Computed values

Formula & Symmetry & Case & Method & Remark & Result \\
\hline
ZrAg$_5$ & No. 123 & magnesium substituting for silver (MgAg) (site 3 of 3), sublattice concentration 1/20 & PBEsol & - & substitution energy -0.23 eV \\
Sr$_2$MgPt$_2$Sn$_3$ (010) surface & No. 8 & 4.4 Å thick film & HSE06 & - & work function 3.43 eV \\
Mg$_4$Nb$_4$Fe$_3$RuNi$_4$ & No. 215 & - & BEEF-vdW & - & density of states within about 0.4 eV of the Fermi level 0.861 states/eV per atom; energy of mixing from MgNbRuNi and MgNbFeNi in the F-43m structure 2.681 meV/atom \\
V$_2$Rh$_9$Al & No. 123 & zinc substituting for aluminum ($\mathrm{Zn_{Al}}$), sublattice concentration 1/4 & HSE06 & - & substitution energy 1.68 eV \\
CoSeS & P213 & (001) surface, 5.6 Å film & HSE06 & - & largest spin moment on one atom 1.099 μB \\
Mg$_4$Au$_5$Cu & No. 123 & manganese substituting for magnesium (MnMg) (14-fold site), with 25% manganese & HSE06 & - & density of states within about 0.4 eV of the Fermi level 0.252 states/eV per atom; spin polarisation near the Fermi level -5.84 %; net spin moment of the cell 4.667 μB; largest spin moment on one atom 4.503 μB \\
Cu$_2$Ga$_4$S$_6$IBr & No. 1 & - & r2SCAN & - & mean distance from I to its 2 nearest neighbours 2.576 Å \\
FeIn$_2$S$_4$ (101) surface & No. 121 & 9.9 Å thick film & r2SCAN & - & net magnetic moment 0.57 μB per atom \\
SrPt3Ga2 & P6/mmm & neutral Ga vacancy, 36-atom cell & r2SCAN & - & mean outward shift of the defect site's first shell of neighbours -0.017 Å; largest shift of a host atom 0.147 Å \\
CaNbBi2O8 & Cmmm & - & PBEsol & - & elastic Debye temperature 424.1 K \\
Fe6AlGe & P-6m2 & Ru substituting for Fe (site 1 of 2), 1 in 18 & HSE06 & - & density of states within about 0.4 eV of the Fermi level 0.355 states/eV per atom; spin polarisation near the Fermi level -32.23 %; net spin moment of the cell 48.23 μB; largest spin moment on one atom 3.040 μB \\
LaNiO$_3$ (010) surface & No. 15 & 8.2 Å thick film & HSE06 & doubtful: it includes the strain energy of another functional's geometry & surface energy 0.97 J/m² \\
MoIr$_2$Co & No. 38 & neutral vacant cobalt site (VCo), simulation box of 32 atoms & PBEsol & - & density of states within about 0.4 eV of the Fermi level 0.754 states/eV per atom \\
Al$_2$B$_6$N$_5$P$_3$ & No. 156 & sulfur substituting for phosphorus (SP) (site 1 of 3), with 8.33% sulfur & HSE06 & - & calculated widest gap near the Fermi level 0.827 eV; calculated gap between filled and empty levels 0.000 eV \\
ordered InP$_{0.75}$As$_{0.25}$ (11$\bar{2}$0) surface & No. 160 & 8.4 Å thick film & HSE12 & - & calculated band gap 2.05 eV \\
ordered Hf$_{0.5}$Ti$_{0.5}$Te$_2$ & No. 10 & - & rVV10 & - & formation energy -0.69 eV per atom \\